DFT results

| Compound | System | Theory | Remark | Energy of the molecule beside the bond before it reacts (relative to the free gas and the empty glass) [eV] |
|---|---|---|---|---|
| porous organosilicate glass (SiCOH) with two methyl groups to three Si (modelled as Si27C18O45H54) | reaction Si-CH3 + HF → Si-F + CH4 of one molecule with one Si-CH3 bond, at one 1.84 Å bond picked as typical, with the attacked Si bonded to 3 O and 1 C, and the leaving C to 3 H and 1 Si at angles of 110°, 111° and 112° to the bond | r²SCAN+rVV10 | not checked against measurements; the glass is a bond-switching model | -0.50 |
| Si₃₆N₂₂C₂₈H₅₄ model of a-SiCN:H at 39 at% H | reaction Si-N + H2S → Si-SH + H-N of one molecule with one Si-N bond, for one typical Si–N bond of length 1.75 Å, Si bound to 1 N and 3 C, departing N bound to 3 Si, Si–N–Si angles of 119° and 143° to this bond | PBE0-D3(BJ) on r²SCAN+rVV10 geometries | not checked against measurements; the glass is a bond-switching model | -0.31 |